First-principles data

AlBe2Cd2Ag2BS8 [No. 81] by r2SCAN+rVV10 → K0 83 GPa
In5IrY3 [No. 189] by DFT-r2SCAN → K0 78 GPa
ZrHfN2IBr [No. 11] by DFT-r2SCAN → K0 30 GPa
Pd7InBi13 [R3] by DFT-r2SCAN → K0 81 GPa
KCuPtS3 [Cmcm] by DFT-r2SCAN → K0 41 GPa
Zn3P2S8 [No. 118] by DFT-r2SCAN → K0 41 GPa
Pd13MgCa2Si2 [No. 107] by DFT-r2SCAN → K0 134 GPa
Y7CaSi8Te24 [No. 149] by r2SCAN+rVV10 → K0 24 GPa
Pa3KP4 [No. 166] by DFT-r2SCAN → K0 73 GPa
antifluorite Ca2Si by DFT-r2SCAN → K0 39 GPa
HgBa2Se2 [No. 129] by r2SCAN+rVV10 → K0 35 GPa
YHoLi2Te4 [No. 10] by r2SCAN+rVV10 → K0 41 GPa
Ge31As12 [No. 155] by DFT-r2SCAN → K0 47 GPa
ZrSc2C [No. 166] by DFT-r2SCAN → K0 84 GPa
In2Ba2O5 [No. 62] by r2SCAN+U → K0 103 GPa
CsNa2TlHfO4 [Ima2] by r2SCAN+rVV10 → K0 30 GPa